Simulation summary

According to HSE06 on r²SCAN geometries, Sb replacing Ge at the 90° Lomer dislocation in germanium (Fd-3m) (Burgers vector 1/2⟨110⟩, line along ⟨110⟩, glide plane (001), core structure: 5/7 ring, one defect per 16.1 Å of line) (remark: the same calculation in r2SCAN missed its lab check in Si; an electronic state is unsure; the crystal between the cell's cores is strongly sheared) has a binding energy to the dislocation in charge state +1 (positive = attractive) of 0.35 eV. According to detailed balance with unit sticking on rev-vdW-DF2, PhEt adsorbed on Mo(321) (PhEt: ethylbenzene) (remark: this method missed its lab check on binding energies) has a lg(k_des/s⁻¹) at T = 200 °C of -10.0, a lg(k_des/s⁻¹) at T = 300 °C of -5.0 and a lg(k_des/s⁻¹) at T = 400 °C of -1.6.